formula	space group	system	method	remark	workfunction [eV]	measured
(101̄0) Bi surface	#194	9.3-Å-thick slab	DFT-PBEsol	-	4.09	Bi (A7, R-3m): work function 4.28 eV (thermionic)
Ru-Ni compound Ru₄Ni	#71	(001) surface, 13.1-Å-thick slab	vdW-DF-cx	-	4.27	-
Pd8InAl2	C2/m	(100) surface, 19.3 Å film	mBEEF	-	4.56	-
ZrAgAl	-	(100) film, about 11 Å thick, with Cu for the outermost Ag	DFT-PBEsol	-	3.91	-
Ir-Ni compound IrNi₅	#189	(101̄0) surface, 3.8-Å-thick slab	DFT (r2SCAN)	doubtful	4.32	-
Hf-Mo-Zn compound Hf₂MoZn₂	#65	(100) surface, 5.4-Å-thick slab	DFT-PBEsol	-	3.94	-
La-Ag compound La₅Ag₄	#12	(010) surface, 6.0-Å-thick slab	hybrid DFT (HSE06)	-	3.02	-
K-Au-Sn compound KAu₃Sn₃	#59	(001) surface, 9.3-Å-thick slab	r2SCAN+SOC	-	4.36	-
Mg-La-Ir-Au compound Mg₃La₃Ir₂Au	#189	(101̄0) surface, 6.5-Å-thick slab	HISS	-	2.69	-
Ta-Ni compound Ta₂Ni₃	#129	(110) surface, 6.6-Å-thick slab	hybrid DFT (HSE06)	-	4.66	-
V₃S₂ (vanadium sulfide)	#139	2D slab, 3 ML	r2SCAN+rVV10	-	4.41	-
TiNb	P4/nmm	(001) surface, 19.3 Å film	DFT (LDA)	-	3.59	-